NiIrO4 (Cmmm, #65), (0 1 0) surface plane / r2SCAN / surface energy: 0.77 J/m2